{"formula": "FeCo2NiN", "sg": "P4/mmm", "xc": "r²SCAN with spin–orbit coupling", "magnetic anisotropy energy density [MJ/m³]": -0.98, "MAE [meV per magnetic atom]": -0.079, "total spin magnetisation (μ₀M_spin) [T]": 1.52}
{"formula": "Ca4ZnAl", "sg": "P4/mmm", "xc": "DFT-r2SCAN", "ρλ figure of merit along the worst transport axis [×10⁻¹⁶ Ω m²]": 17.0, "spin polarization of the current [%]": -1}
{"formula": "Zr6P2S", "sg": "C2/m", "xc": "DFT-r2SCAN", "plasma frequency ωp [eV]": 2.82, "Fermi-surface rms average of vF [×10⁵ m/s]": 2.88, "ρ0λ product [×10⁻¹⁶ Ω m²]": 18.9, "minimum plasma frequency [eV]": 2.53, "largest intraband plasma frequency [eV]": 3.11, "product of bulk resistivity and mean free path (ρ0λ) along the optimal axis [×10⁻¹⁶ Ω m²]": 15.6}
{"formula": "sodium phosphanide", "sg": "C2/c", "xc": "DFT-r2SCAN", "me* at 14° from the (100) plane normal [m₀]": 0.40, "electron effective mass along b [m₀]": 0.51, "electron m* at 14° relative to the c axis [m₀]": 0.76}
{"formula": "Y3Ga3V2O12", "sg": "C2/c", "xc": "r²SCAN+U", "avg. Bader vol. (Y) [Å3]": 12.0, "avg. Bader vol. (Ga) [Å3]": 8.8, "avg. Bader vol. (V) [Å3]": 8.0, "avg. Bader vol. (O) [Å3]": 13.1}
{"formula": "YbMgSn", "sg": "P-62m", "xc": "DFT-r2SCAN", "CIELAB lightness L*": 81, "a* coordinate in CIELAB color space": 0.00, "CIE b*": -1, "chroma in the CIE L*a*b* colour space": 1}
{"formula": "TcO2F", "sg": "Imma", "xc": "DFT-r2SCAN", "reflectance (λ = 450 nm) [%]": 17, "reflectance (λ = 550 nm) [%]": 63, "reflectance (λ = 633 nm) [%]": 64, "reflectance (λ = 650 nm) [%]": 64}
{"formula": "Hf4TiN5", "sg": "I4/m", "xc": "DFT-HSE06", "calculated band gap [eV]": 0.0}
{"formula": "Li15Pd4", "sg": "I-43d", "xc": "DFT-r2SCAN", "reflectance (λ = 450 nm) [%]": 53, "reflectance (λ = 550 nm) [%]": 65, "reflectance (λ = 633 nm) [%]": 75, "reflectance (λ = 650 nm) [%]": 77}
{"formula": "La7Ir5", "sg": "C2/m", "xc": "DFT-r2SCAN", "atomic volume [Å3/atom]": 28}
{"formula": "InSbO3", "sg": "R-3", "xc": "r²SCAN+rVV10", "ΔEf [eV atom⁻¹]": -1.6}
{"formula": "RhI3", "sg": "C2/m", "xc": "r²SCAN+rVV10", "electron effective mass m* [m₀]": 1.60}
{"formula": "IrCu5Ga2", "sg": "Pbam", "xc": "DFT-r2SCAN", "volume-normalised absorption cross-section of a small spherical particle in water over 400–700 nm [μm²/μm³]": 17, "volume-normalised absorption cross-section of a small spherical particle in water over 700–1350 nm [μm²/μm³]": 3.7}
{"formula": "Cm2(CN2)3", "sg": "C2/m", "xc": "DFT-r2SCAN", "ΔEf [eV atom⁻¹]": -0.8}
{"formula": "Cr2S3", "sg": "P-31c", "xc": "r²SCAN shifted to the HSE06 gap", "calculated absorption threshold measured from the band-gap energy [eV]": 0.00, "absorption threshold for vertical transitions at α = 10 μm⁻¹ [eV]": 1.77, "direct optical absorption coefficient α at λ = 589 nm [per μm]": 22, "photovoltaic efficiency limit of a 0.5 μm film from direct optical transitions [%]": 33.2}
{"formula": "Re6IrPd", "sg": "P-6m2", "xc": "DFT-r2SCAN", "reflectance (λ = 450 nm) [%]": 59, "reflectance (λ = 550 nm) [%]": 54, "reflectance (λ = 633 nm) [%]": 55, "reflectance (λ = 650 nm) [%]": 55}